Calculated properties

| Compound | Space group | System | Theory | Remark | Result |
|---|---|---|---|---|---|
| Ti4VMo | Amm2 | - | hybrid DFT (HSE06) | - | density of states within about 0.4 eV of the Fermi level 0.846 states/eV per atom |
| Y$_5$LaSb$_4$As$_2$ | #1 | - | DFT-PBEsol | - | density of states within about 0.4 eV of the Fermi level 0.176 states/eV per atom; energy of mixing from LaY5Sb6 and LaY5As6 in the C2/m structure 22.70 meV/atom |
| Pt$_2$SnNbS$_8$ | #12 | neutral Sn-on-Pt antisite, supercell size: 24 atoms | rVV10 | doubtful: the cells may differ in a second way, such as a distortion that only some of them made, so their differences needn't come from the stated change | density of states within about 0.4 eV of the Fermi level 0.209 states/eV per atom |
| AlNi | #141 | Ni-site Pt, 1 in every 18 substituted | hybrid DFT (HSE06) | - | density of states within about 0.4 eV of the Fermi level 0.173 states/eV per atom |